monoclinic ordered GeTe0.5S1.5 (space group C2), [010] axis strained uniaxially by -0.5% | HSEsol | calculated E_gap 2.52 eV
hexagonal FePdS2 (space group P-6m2), [0001] axis strained uniaxially by -2% | LDA | net magnetization 0.00 μ_B/atom
orthorhombic ordered BaS0.25Se0.75 (space group Cmmm) | r²SCAN (remark: doubtful) | CBM effective mass 0.42 m₀
CrAu3 (space group Pm-3m), spins parallel | MS0 | density of states N(E) averaged over approximately EF ± 0.4 eV 0.420 states/eV per atom | degree of spin polarisation around EF 17.28 % | highest spin moment of any atom 3.870 Bohr magnetons
tetragonal Ba2ZrS2Te2 (space group I4/mmm), uniaxial [001] strain of +3%, laterally clamped | SevenNet-0 (machine-learned potential) | E(ε) − E(0) 3.635 meV atom⁻¹ | σ_uniaxial (tensile > 0) 1.089 GPa
monoclinic CuAgHgSiSe2Te2 (space group C2) | r²SCAN | calculated Eg (direct) 0.210 eV
monoclinic LuGa3C3 (space group Cc) | SevenNet-l3i5 (machine-learned potential) | formation energy per atom 0.21 eV/atom
MgMn4SeTe4 (space group R3m) | PET-OMat-S+D3(BJ) (machine-learned potential) | lowest optical phonon frequency at Γ (imaginary shown as negative) 16.12 cm⁻¹
monoclinic Fe3In4 (space group C2/m), at 8 gigapascals | r²SCAN | net magnetization 0.00 μ_B/atom
tetragonal V5Cr3 (space group P4/mmm), [110] axis strained uniaxially by -1% | PBEsol | density of states N(E) averaged over approximately EF ± 0.2 eV 1.124 states/eV per atom | E(ε) − E(0) 0.327 meV atom⁻¹ | σ_uniaxial (tensile > 0) -0.724 GPa
triclinic C8H14O4 (space group P1), -1% (010) biaxial strain | HSE06+D3(BJ) (remark: doubtful: the cell may not be fully relaxed) | calculated E_gap 6.79 eV
hexagonal Mn3CdGe2 (space group P6/mmm) | HSE06 | net magnetization 1.62 μ_B/atom
triclinic C5H5N3S (space group P-1) | rVV10 | CBM effective mass 2.40 m₀
tetragonal Np2Rh2Zn (space group P4/mbm) | PBEsol | mean atomic volume 18.7 Å3/atom
trigonal SrPb2N2 (space group P-3m1) | HSE06 | calculated Eg (direct) 1.122 eV
tetragonal ordered CdSe0.8Te0.2 (space group I4/mmm) | MACE-MPA-0 (machine-learned potential) | bulk modulus B 49 GPa